First-principles data

Ga7P4As2Sb (space group R3m)
functional: HSE06
calculated smallest direct gap: 0.572 eV
hole mass (harmonic mean over directions): 0.212 m_e

HfS (space group P6₃/mmc)
functional: r2SCAN
lowest optical phonon at the zone centre (negative if imaginary): 122.1 cm⁻¹

Zr₂CuSn (space group P4/mmm), on the lattice of Ti2CuSn
functional: HSE06
remark: doubtful
mean Fermi velocity: 4.389 10⁵ m/s

FrK₄Br₅ (space group Immm)
functional: PBEsol
volume: 38.3 Å³/atom

SnSi3 (space group Pmn21)
functional: PBEsol
volume: 23.2 Å³/atom

HfTiMoPd (space group F-43m)
functional: MS1
volume: 16.5 Å³/atom

CsCdBi (space group P4/nmm), +5.4% shear strain between [100] and [001]
functional: PBEsol
lowest optical phonon at the zone centre (negative if imaginary): 24.01 cm⁻¹

Hf3PtAl3Si2 (space group P-62m)
functional: r2SCAN
formation energy: -0.76 eV/atom

Cu3Au-type Pt₃In
functional: SG4
formation energy: -0.38 eV/atom

TiPtCu2 (space group Cmcm)
functional: PBEsol+DMFT
largest lasting moment of a d shell in the paramagnet: 0.294 μB
largest instantaneous moment of a d shell: 1.623 μB
mass enhancement of the quasiparticles: 1.188

Mg3ZnO4 (space group Pmmm), +1.2% biaxial strain in the (001) plane
functional: PBEsol
lowest optical phonon at the zone centre (negative if imaginary): 151.9 cm⁻¹
mean lattice thermal conductivity at 300 K: 15.45 W/(m K)
mean lattice thermal conductivity at 300 K with a single isotope of each element: 15.87 W/(m K)

CsRbKBi (space group F-43m)
functional: r2SCAN
remark: doubtful
hole mass (harmonic mean over directions): 0.818 m_e